We ran r2SCAN+rVV10 with HSE06 band edges on substitutional Ni on the Bi site (Ni_Bi) in Bi₂SSe₂ (Pnma) (site 4c at 0.01 0.25 0.17, in the growth that favours it most) (remark: further charges may be stable) and found that its formation energy with Fermi level in mid gap is 1.26 eV.